DFT results

| crystal | symmetry | case | theory | CBM depth below vacuum [eV] |
|---|---|---|---|---|
| MgCuAs | P3m1 | (11-20) surface, 8.2 Å film | PBEsol | 4.22 |